Calculated properties

Compound & Symmetry & Method & Density [g/cm³] & Energy above competing phases [meV/atom] & Cohesive energy [eV/atom] \\
\hline
LuScAl2O6 & Ibca & r²SCAN & 5.70 & 36 & 6.83 \\